Computed values

Calculations on tetrakis(dimethylamido)hafnium adsorbed on a full inhibitor layer of (dimethylamino)trimethylsilane (bound by SiMe3(NMe2) → SiC5H14N* + ½ H2; 1.9 per nm²) on bare cubic TaN(100), distorted (1.54 nm² cell) with optB88-vdW//r2SCAN+rVV10 (remark: not checked against measurements; its electronic state is in doubt; the ideal slab's distortion is peculiar to this cell) yield a molecular ΔE_ads (negative for binding) of -1.21 eV. With ωB97M-V//r2SCAN+rVV10, we obtain for the reaction Cl* + Hf(NEtMe)4 → NEtMe* + HfCl(NEtMe)3 (Hf(NEtMe)4 = tetrakis(ethylmethylamido)hafnium) on Cl/NH-terminated β-Si3N4(0001) (6.0 Cl nm⁻², 6.0 NH nm⁻²) (1.50 nm² cell) (remark: not checked against measurements) an energy change of reaction from isolated reactants to adsorbed products of -1.69 eV, an energy of the separated products relative to the separated reactants of -0.96 eV and an energy of desorption of the volatile product of 0.74 eV. Calculations on the reaction Hf(NMe2)4 → HfC8H24N4(H)* (in which the surface's O-H bond parts, with what it took from the surface in brackets; Hf(NMe2)4 = tetrakis(dimethylamido)hafnium) at a full inhibitor layer of CF3C2H4SH (bound by CF3C2H4SH + OH* → C3H4SF3* + H2O; 3.3 per nm²) on amorphous HfO2 with 6.7×10¹⁴ OH/cm² (1.19 nm² cell) with optB88-vdW//r2SCAN+rVV10 (remark: not checked against measurements; one patch of a glass that a learned potential made) yield an energy change of reaction from isolated reactants to adsorbed products of -1.71 eV. With transition-state theory on optB88-vdW//r2SCAN+rVV10, we obtain for the reaction [C6H5O]* + Ru(tmm)(CO)3 → [C6H5O]Ru(tmm)(CO)2* + CO (Ru(tmm)(CO)3 = tricarbonyl(trimethylenemethane)ruthenium) at a full inhibitor layer of phenol (bound by phenol → C6H5O* + ½ H2; 5.6 per nm²), less one molecule per cell, on bare TiN(100) surface (1.78 nm² cell, gas at 10 Pa) (remark: not checked against measurements; from a constrained structure, not a true saddle; with estimated vibrations) a log10 of the rate constant from the adsorbed state in s⁻¹ at 250 °C of -60.1. With transition-state theory on r2SCAN+rVV10, we obtain for the reaction [C6H5O3P]H* + HfCl4 → [C6H5O3P]HfCl3* + HCl at a full inhibitor layer of phenylphosphonic acid (bound by PhPO3H2 → PC6H6O3* + ½ H2; 2.0 per nm²) on bare W(110) (1.48 nm² cell, gas at 10 Pa) (remark: not checked against measurements; with estimated vibrations) a log10 of the desorption rate constant of the gaseous product in s⁻¹ at 250 °C of 12.1 and a log10 of the fraction of impinging molecules that react at 250 °C of 0.0. Calculations on the reaction [C5H14NSi]* + Hf(MeCp)2Me2 → Me* + [C5H14NSi]Hf(MeCp)2Me* (Hf(MeCp)2Me2 = dimethylbis(methylcyclopentadienyl)hafnium) at a full inhibitor layer of (dimethylamino)trimethylsilane (bound by SiMe3(NMe2) → SiC5H14N* + ½ H2; 1.9 per nm²) on bare Ru(0001) (1.57 nm² cell) with r2SCAN+rVV10 (remark: not checked against measurements; from a constrained structure, not a true saddle; the top may be a constrained point on the way into the layer) yield a transition-state energy referenced to the reactants at infinite separation of 0.38 eV. With transition-state theory on optB88-vdW//r2SCAN+rVV10, we obtain for the reaction Ir(MeCp)(chd) → Ir(MeCp)* + chd (Ir(MeCp)(chd) = (1,3-cyclohexadiene)(methylcyclopentadienyl)iridium) on amorphous SiO2 with 4.1×10¹⁴ OH/cm² (1.45 nm² cell, gas at 10 Pa) (remark: r2SCAN+rVV10 missed its lab check on sticking probabilities; one patch of a glass that a learned potential made; the adsorbed product is no minimum; the products lie above the transition state; the slab has a lower form; with estimated vibrations) a log10 of the net rate per site in s⁻¹ at 150 °C, ignoring competing reactions of -28.6, a log10 of the net rate per site in s⁻¹ at 250 °C, ignoring competing reactions of -22.0, a log10 of the net rate per site in s⁻¹ at 350 °C, ignoring competing reactions of -17.8 and a log10 of the net rate per site in s⁻¹ at 450 °C, ignoring competing reactions of -14.8. Calculations on the reaction Ru(tmm)(CO)3 → Ru(tmm)(CO)2* + CO* (Ru(tmm)(CO)3 = tricarbonyl(trimethylenemethane)ruthenium) on Mo(110), with half a layer of O in threefold hollows (2×1) (1.12 nm² cell) with RPBE//r2SCAN+rVV10 (remark: r2SCAN+rVV10 missed its lab check on barriers; a lower, reacted state exists) yield an Ea from the adsorbed state of 0.22 eV.